First-principles data

## Ga-Zn-O in the amorphous phase (Ga:Zn at. ratio 1:5), Zn atom (bonded to 4 O at 1.92 to 2.01 Å), quenched structure 5, no defects
LAK on r2SCAN geometries results
remark: such values missed their lab check; a learned potential made the glass
⁶⁷Zn quadrupole coupling constant (C_Q): 11.7 MHz

## amorphous 2:1:3 indium-gallium-zinc oxide, Zn atom (bonded to 4 O; to 5 O without the defect; 3.91 Å from the defect) at an O vacancy holding two H (charge 0; as two H on metals; the missing O was bonded to 1 Ga and 3 Zn; nearest metals Zn at 1.9 Å, Zn at 2.0 Å, Zn at 2.5 Å, Ga at 3.2 Å and Zn at 3.3 Å)
HSE06 on r2SCAN geometries results
remark: such values missed their lab check; a learned potential made the glass
⁶⁷Zn quadrupole coupling constant (C_Q): 24.7 MHz

## amorphous 5:1:6 indium-gallium-zinc oxide, Zn atom (bonded to 4 O; 3.70 Å from the defect) at an O vacancy (charge +2; the missing O was bonded to 2 In and 1 Ga; nearest metals Ga at 1.8 Å, In at 2.4 Å, In at 2.6 Å, Zn at 3.2 Å and In at 3.5 Å)
HSE06 on r2SCAN geometries results
remark: such values missed their lab check; a learned potential made the glass
⁶⁷Zn quadrupole coupling constant (C_Q): 20.3 MHz

## In-Zn-O in the amorphous phase (In:Zn at. ratio 1:3), Zn atom (bonded to 3 O; to 4 O without the defect; 1.77 Å from the defect) at an O vacancy (charge 0; the missing O was bonded to 4 Zn; nearest metals Zn at 1.6 Å, Zn at 1.8 Å, Zn at 1.9 Å, Zn at 2.1 Å and Zn at 3.5 Å)
r²SCAN results
remark: such values missed their lab check; a learned potential made the glass
⁶⁷Zn quadrupole coupling constant (C_Q): 13.2 MHz
EFG asymmetry parameter η: 0.56